Computed values

Boltzmann equation in r2SCAN+rVV10 run on Se2S (space group #14), temperature: 300 (remark: relaxed again to a volume 9% smaller than its try's) finished: mean lattice thermal conductivity at 300 K by the Boltzmann equation in r2SCAN = 0.75 W/(m K), mean width of the phonons, as a share of their frequency, at 300 K by the Boltzmann equation in r2SCAN = 4.20 %, share of the lattice thermal conductivity that is tunnelling between modes at 300 K by the Boltzmann equation in r2SCAN = 14.08 %